DFT results

Within PBEsol, anti-CdI2-type dititanium oxide (+1.5% biaxial strain in the (0001) plane, other dimensions held) is found to have a nearest-neighbor distance averaged over all atoms of 2.125 Å, a shortest Ti–neighbor distance in the first coordination shell of 2.125 Å and a maximum first-shell Ti–neighbour separation r_max of 2.125 Å.

Within LDA, TlInS2-III (P63/mmc) is found to have a bulk modulus B of 60 GPa.

Within PBEsol, ordered CuAl0.5Ga0.5O2 (P-31m, No. 162) is found to have a relative energy vs. P-3m1 ordering of -2.747 meV atom⁻¹.

GeHf2O8Zr (P2/m, No. 10) was studied in r2SCAN, where its computed minimum direct band gap equals 3.216 eV.

ordered AlAs0.5Sb0.5 (P3m1, No. 156) was studied in MACE-MPA-0 (machine-learned potential), where its bulk modulus B equals 62 GPa.

Within PBE, ordered Sc0.8Al0.2N (C2/m, No. 12) is found to have a computed minimum direct band gap of 1.304 eV.

cubic lanthanum aluminate (Pm-3m, No. 221) was studied in PW91 (remark: doubtful), where its orientationally averaged effective hole mass (harmonic average) equals 0.914 m_0.

Within LDA, NbMoC2 (Pmm2) (+1% biaxial strain in the (001) plane) is found to have a computed band-gap energy of 0.00 eV.